When intermetallic RhPd2Pt6 (Immm) is calculated with vdW-DF-C09 (remark: doubtful: it includes the strain energy of another functional's geometry), the energy of mixing from RhPt8 and RhPd8 in the I4/mmm structure is -15.86 meV/atom.